First-principles data

Formula  Symmetry  Case  experimental value  Functional  Result
Sc2Rh3Au3  #99  -  -  r2SCAN  density 12.68 g/cm^3; decomposition energy (negative if stable) 7 meV per atom; energy of cohesion 5.03 eV per atom; total density of states (TDOS) at E_F 0.74 per eV per atom
KCuO  #139  -  KCuO (KAgO type, I-4m2): density 3.32 g/cm³ (X-ray density)  r2SCAN+U  density 3.36 g/cm^3; decomposition energy (negative if stable) -60 meV per atom
La2Ti2SiO9  #14  -  -  r2SCAN  density 4.94 g/cm^3; decomposition energy (negative if stable) 29 meV per atom; energy of cohesion 6.88 eV per atom
In32SbP31  P-43m  no spin  -  r2SCAN+rVV10  density 4.79 g/cm^3; energy of cohesion 3.43 eV per atom
Co8Rh15WS32  #166  -  -  r2SCAN  density 5.64 g/cm^3; decomposition energy (negative if stable) 29 meV per atom; energy of cohesion 4.56 eV per atom
LiScGeO4  #62  -  -  r2SCAN  density 3.95 g/cm^3; decomposition energy (negative if stable) 5 meV per atom; energy of cohesion 5.67 eV per atom
PrAgZnAs2  #156  -  -  r2SCAN  density 6.88 g/cm^3; decomposition energy (negative if stable) 40 meV per atom
ZrBr  #166  -  -  r2SCAN+rVV10  density 5.66 g/cm^3; decomposition energy (negative if stable) -45 meV per atom; energy of cohesion 4.91 eV per atom; total density of states (TDOS) at E_F 0.16 per eV per atom
YAgSnSb  #129  -  -  r2SCAN  density 7.46 g/cm^3; decomposition energy (negative if stable) 101 meV per atom; energy of cohesion 3.80 eV per atom; total density of states (TDOS) at E_F 0.43 per eV per atom
Ca5Sb2Te2  Cmce  -  -  r2SCAN  density 4.09 g/cm^3; decomposition energy (negative if stable) 29 meV per atom; energy of cohesion 3.74 eV per atom
CuTaS3  #62  -  -  r2SCAN+rVV10  density 5.82 g/cm^3; decomposition energy (negative if stable) -46 meV per atom; energy of cohesion 5.26 eV per atom
Cu2WSe4  #121  -  -  r2SCAN+rVV10  density 6.33 g/cm^3; decomposition energy (negative if stable) 6 meV per atom; energy of cohesion 4.29 eV per atom
CsIn5S8  #12  -  -  r2SCAN+rVV10  density 4.77 g/cm^3; decomposition energy (negative if stable) -4 meV per atom; energy of cohesion 3.66 eV per atom
Ti2SnO6  P-31m  -  -  r2SCAN  density 5.33 g/cm^3; decomposition energy (negative if stable) 45 meV per atom; energy of cohesion 6.09 eV per atom
CaPd2Ag  #139  -  -  PBEsol  density 8.64 g/cm^3; decomposition energy (negative if stable) 78 meV per atom; total density of states (TDOS) at E_F 0.37 per eV per atom
NbPd9Cd2  P4/mmm  -  -  r2SCAN  density 11.24 g/cm^3; energy of cohesion 4.14 eV per atom; total density of states (TDOS) at E_F 0.478 per eV per atom